First-principles data

When a t-HfO2 (100) slab in vacuum (P42/nmc, 8 cation layers) (indexed with a = 3.6 Å, b = 3.6 Å, c = 5.2 Å, coverage of 1 H2O per 37 Å² on each surface) is calculated with r2SCAN+rVV10 (remark: not checked against measurements; it may have no barrier to the lower form; only metastable), the surface stress along the cell's 5.16 Å edge (positive if tensile) is -0.12 N/m, the surface stress perpendicular to the cell's 5.16 Å edge (positive if tensile) is 1.79 N/m and the magnitude of the shear surface stress along the cell's 5.16 Å edge is 0.41 N/m.
We ran r2SCAN+rVV10 on a t-ZrO2 (001) slab in vacuum (P42/nmc, 6 cation layers) (Miller indices referred to a 3.6 × 3.6 × 5.2 Å cell, under +1.5% biaxial strain, clean surfaces) (remark: not checked against measurements; it may have no barrier to the lower form; only metastable) and found that its surface stress along the cell's 5.16 Å edge (positive if tensile) is -1.52 N/m, its surface stress perpendicular to the cell's 5.16 Å edge (positive if tensile) is -1.51 N/m and its magnitude of the shear surface stress along the cell's 5.16 Å edge is 3.91 N/m.